First-principles data

Q: What does r²SCAN give for CsCl-type TlCa [Pm3̄m, No. 221]?
A: The total magnetic moment per atom is 0.00 Bohr magnetons per atom.

Q: What does r²SCAN give for Lu6NiPdSn [Immm]?
A: The total magnetic moment per atom is 0.00 Bohr magnetons per atom.